Task: estimate the HSE06 result for interstitial W (W_i) in diamond cubic silicon in Fd-3m (charge +1, spin 1/2, about C3v symmetry, nucleus: W with 10 Si at 2.43 to 2.79 Å, part of the defect and with the most spin) (remark: transition-metal guests' couplings missed their lab check; sensitive to the k-mesh; much of the isotropic part may be the PAW potential's error; the PAW potential made test molecules' isotropic parts too large; rough, as it's sensitive to the k-mesh; the orbital term is left out, and may be large; the isotropic part lacks core polarization; in a test radical the isotropic part was over 25% off the all-electron value).
Answer: ¹⁸³W hyperfine tensor principal value of smallest magnitude -21.5 MHz, tungsten-183 principal hyperfine parameter (middle by magnitude) -50.3 MHz and A(¹⁸³W) principal value (largest in magnitude) -50.3 MHz

Q: What does rev-vdW-DF2 give for SiHBr3 on Si-terminated tetragonal MoSi2(112) (remark: this method missed its lab check on binding energies)?
A: The Gibbs adsorption energy within the harmonic approximation at 200 °C and 10 Pa is 0.78 eV, the Gibbs adsorption energy within the harmonic approximation at 300 °C and 10 Pa is 1.04 eV and the Gibbs adsorption energy within the harmonic approximation at 400 °C and 10 Pa is 1.29 eV.

Q: What does DD-PBE0 on HSE06 geometries give for an O self-interstitial paired with a Ge substitutional on Si (O_i–Ge_Si) in low quartz (silicon dioxide) (charge +2, spin 1, about C1 symmetry, nucleus: O with 2 Si at 1.57 to 1.65 Å, 3.32 Å from the atom with the most spin)?
A: The a_iso(¹⁷O) is -3.72 MHz, the electron–nuclear dipolar coupling constant T for ¹⁷O (A∥ = A_iso + 2T) is -1.30 MHz, the ¹⁷O quadrupole coupling constant is -5.14 MHz and the N↑ − N↓ in the atom's Voronoi cell is 0.011 electrons.

Q: What does LAK + Boltzmann transport with a constant mean free path give for BaPtAs2 in Cmcm (r2SCAN structure, axes c < a < b) (remark: the same calculation in r2SCAN missed its lab check; so anisotropic that a polycrystal's value can lie far from the mean)?
A: The ordinary RH at 295 K (H ∥ a, low-field limit, negative if electron-like) is -6.97 ×10⁻¹⁰ m³/C, the normal Hall coefficient at 295 K (low field along b, negative for n-type conduction) is 2.08 ×10⁻¹⁰ m³/C, the ordinary part of the weak-field Hall coefficient at 295 K for H//c (RH < 0 if electron-like) is 13.3 ×10⁻¹⁰ m³/C and the 295 K ordinary Hall coeff. (low field, avg. over directions, − for electrons, + for holes) is 2.81 ×10⁻¹⁰ m³/C.

Q: What does HSE06 give for a missing N atom paired with a C substitutional on Si (VN–CSi) in beta-silicon nitride (charge -2, spin 1/2, on the N site with 3 Si at a mean 1.74 Å, about C1 symmetry, nucleus: Si with 3 N at 1.80 to 2.03 Å and 1 C at 1.97 Å, 1.97 Å from the atom with the most spin) (remark: the isotropic part lacks core polarization)?
A: The ²⁹Si principal hyperfine coupling constant (smallest in magnitude) is -25.5 MHz, the middle principal silicon-29 HFC value by magnitude is -29.3 MHz and the largest-magnitude principal component of A(²⁹Si) is -32.1 MHz.

Task: estimate the r2SCAN + SOC + Boltzmann transport with a constant mean free path result for PdCd in P4/mmm (r2SCAN structure) (remark: not checked against measurements).
Answer: transverse orbital magnetoresistance Δρ/ρ at Bλ = 100 T nm (averaged over three axes) 0.80 %, transverse orbital magnetoresistance Δρ/ρ at Bλ = 1000 T nm (averaged over three axes) 21 %, longitudinal orbital magnetoresistance Δρ/ρ at Bℓ = 100 T nm, averaged over three axes 0.13 % and longitudinal orbital magnetoresistance Δρ/ρ at Bℓ = 1000 T nm, averaged over three axes 3.0 %

Task: estimate the r2SCAN+rVV10 result for the band of the O-H stretch of OH bonded to two Hf (the 3rd highest in wavenumber of 3 such; one mode per cell) on a-HfO2 surface at a coverage of 6.7 OH/nm² (1.2 nm² cell) (remark: such values missed their lab check in r2SCAN+rVV10; one small patch, and a learned potential made the glass).
Answer: harmonic vibrational wavenumber ν̃ 3754 cm⁻¹, anharmonic frequency (Morse estimate) 3567 cm⁻¹ and harmonic wavenumber after deuteration (H → D) 2731 cm⁻¹

Q: What does PBEsol on HSE06 geometries give for a vacancy of In in InGaZnO4 in P2/m (Ga and Zn ordered in rows, charge -2, spin 1/2, on the In site with 6 O at a mean 2.19 Å, about Cs symmetry, nucleus: Ga with 5 O at 1.87 to 2.19 Å, 3.7 Å from the atom with the most spin, mean of 2 alike) (remark: the isotropic part lacks core polarization)?
A: The gallium-69 contact hyperfine constant is -6.82 MHz and the dipolar hyperfine coupling T(⁶⁹Ga) (A∥ = A_iso + 2T) is 0.23 MHz.

Task: estimate the r2SCAN + Landauer transport result for an interstitial carbon impurity at a Σ5 [001](310) symmetric tilt boundary in NiAl (CsCl structure) (1.29 solute atoms per nm²) (remark: this method missed its lab check on pure metals' clean boundaries).
Answer: ΔRA relative to the clean boundary 0.144 fΩ m², specific resistance 0.718 fΩ m², ⟨R⟩, average electron reflection probability 41.8 % and area-normalised Landauer conductance, G/A 0.5823 ×10¹⁵ S/m²

Task: estimate the HSE06 result for O interstitial near the amorphous HfO2/amorphous In3GaZn2O8 interface (5.8 Å into the amorphous In3GaZn2O8 from interface 2, bonded to 1 O at charge +2, bonded to 1 Ga + 2 In + 1 Zn at charge -2) (remark: one site in one model; the defect moves or rebonds away from this site).
Answer: total spin magnetization in charge state 0 0.00 Bohr magnetons, d_min of the O atom (bond to Ga, q = 0) 1.885 angstrom and IAO-based partial atomic charge on O at total charge 0 -0.93 e

Task: estimate the rev-vdW-DF2 result for CH2CC* on O-precovered Ru(0001), 3.9 O nm⁻² (1.02 nm² cell).
Answer: nearest surface Ru distance from adsorbate C 2.02 angstrom, longest intra-adsorbate C-C bond length 1.42 angstrom and intra-adsorbate C–H bond length 1.10 angstrom

Q: What does PBEsol + Boltzmann transport give for Si-terminated (111) face of cubic fluorite-type NiSi2 with an isolated S adatom in each surface cell (cut with its top layer 0.78 Å above the next (Ni) layer, 151 Å² surface cell) (remark: the same calculation in r2SCAN missed its lab check on pure metals)?
A: The diffuse scattering fraction 1 - p (0 for specular scattering) is 0.523, the (ρ_film − ρ0)·t/2 for a thick film with two identical surfaces is 14.80 μΩ cm nm, the diffuse scattering cross section per defect is 3.7 Å² and the added resistivity × thickness versus the clean surface, scaled to one defect per nm² is 1.06 μΩ cm nm.